DFT results

Task: estimate the BEEF-vdW on rescaled rev-vdW-DF2 geometries result for substitutional Pd at the Ni site 4.0 Å below the Ni/Si-terminated NiSi(111) surface (crystal axes b, a, c in order of increasing length) (remark: the same calculation in rev-vdW-DF2 missed its lab check on pure metals).
Answer: formation energy of substitutional Pd on the Ni site, referenced to solid Pd and ferromagnetic solid Ni 0.33 eV

Task: estimate the RPBE on rescaled rev-vdW-DF2 geometries result for substitutional Zn at a lattice site 2.3 Å below the stepped Ru(10-15) surface (remark: the same calculation in rev-vdW-DF2 missed its lab check on pure metals).
Answer: substitutional energy of Zn at the Ru site (μ_Zn and μ_Ru from the pure solids) 0.27 eV and ΔE_seg (this site minus the equivalent site at 3.9 Å depth) -0.12 eV

Q: What does BEEF-vdW on rescaled rev-vdW-DF2 geometries give for a single Pt-for-Ti substitution 4.0 Å under the terminating Al plane of Al3Ti(110) (remark: the same calculation in rev-vdW-DF2 missed its lab check on pure metals)?
A: The substitutional energy of Pt at the Ti site (μ_Pt and μ_Ti from the pure solids) is -0.32 eV.

Task: estimate the r²SCAN+rVV10 on rescaled rev-vdW-DF2 geometries result for the Rh(110) slab with a single Ta-for-Rh substitution at 4.0 Å depth (remark: the same calculation in rev-vdW-DF2 missed its lab check on pure metals).
Answer: substitutional energy of Ta at the Rh site (μ_Ta and μ_Rh from the pure solids) -2.35 eV and ΔE_seg (this site minus the equivalent site at 5.2 Å depth) -0.13 eV

Q: What does RPBE on r²SCAN geometries give for substitutional Ag on the Cu site in amorphous Cu50Zr50 (average over sites) (remark: not checked against measurements; a learned potential made the glass)?
A: The substitutional formation energy referenced to bulk Ag and bulk Cu is 0.54 eV.

Q: What does BEEF-vdW on rescaled rev-vdW-DF2 geometries give for one germanium atom replacing silicon 2.1 Å into CsCl-type RuSi from the (110) facet terminated by ruthenium and silicon (remark: the same calculation in rev-vdW-DF2 missed its lab check on pure metals)?
A: The substitutional energy of Ge at the Si site (μ_Ge and μ_Si from the pure solids) is 1.05 eV and the ΔE_seg (this site minus the equivalent site at 4.2 Å depth) is 0.09 eV.

Task: estimate the RPBE on rescaled rev-vdW-DF2 geometries result for the Mo(111) slab with a single C-for-Mo substitution at 5.2 Å depth (C moves off-site on relaxation) (remark: the same calculation in rev-vdW-DF2 missed its lab check on pure metals).
Answer: reaction energy for C substitution on the Mo site, consuming CH4(g) and producing 2 H2(g) and Mo(s) 4.12 eV

Task: estimate the rev-vdW-DF2 result for the Cu(111) slab with a single Ag-for-Cu substitution at 4.1 Å depth (remark: this method missed its lab check on pure metals).
Answer: substitutional energy of Ag at the Cu site (μ_Ag and μ_Cu from the pure solids) 0.44 eV